Task: estimate the DFT-r2SCAN result for orthorhombic CaSi2Se5 [Cmce, No. 64].
Answer: G-modulus 13 GPa and E 33 GPa